According to r²SCAN, YCo<sub>3</sub>NiSn intermetallic (space group P2/m) has an avg. distance from Ni to its 8 NNs of 2.480 angstrom and an avg. distance from Co to its 8 NNs of 2.550 angstrom.
According to PBEsol, Mn<sub>3</sub>FeNi<sub>2</sub>Al<sub>6</sub> intermetallic (space group Cmmm) has an avg. distance from Ni to its 8 NNs of 2.467 angstrom.
At the r²SCAN level, Mg3Y6CuNi2 (space group Cmmm) shows an avg. distance from Ni to its 8 NNs of 2.926 angstrom.
At the r²SCAN level, Mg4Sc4CoNi (space group Cmmm) shows an avg. distance from Ni to its 8 NNs of 2.722 angstrom.